DFT results

formula; case; functional; remark; result
β-SiC; cobalt at an interstitial site, lowest-energy structure on the migration pathway; r²SCAN; not checked against measurements; "lowest principal value of the force dipole tensor at defect charge q = +1, Fermi level at the top of the valence band (positive when it dilates the crystal) 13.6 eV; elastic dipole P_mid (intermediate eigenvalue, positive for outward expansion of the crystal), charge +1, E_F = VBM 13.6 eV; elastic dipole tensor, max. principal value (q = +1, E_F at VBM, > 0 for expansion) 13.9 eV"
surface reaction cyclo[CCH(O)CHCHCH](ads) → cyclo[CCHCHCHCH](ads) + O(ads) on Cu(111); -; harmonic transition-state theory on rev-vdW-DF2; this method missed its lab check on barriers; "200 °C forward rate constant, log10(k/s⁻¹) 6.3; 300 °C forward rate constant, log10(k/s⁻¹) 7.5; 400 °C forward rate constant, log10(k/s⁻¹) 8.3; log10 of the reverse rate constant in s⁻¹ at 300 °C, per site at unit coverages 5.2"